First-principles data

crystal & system & method & Hirshfeld charge on the Y atom [e] & Hirshfeld charge on the amido ligand [e] & Hirshfeld charge on each isopropoxo ligand [e] \\
\hline
gaseous Y(NH2)(OiPr)2 & name: amidodiisopropoxoyttrium & ωB97X-D3(BJ) & 0.92 & -0.30 & -0.31 \\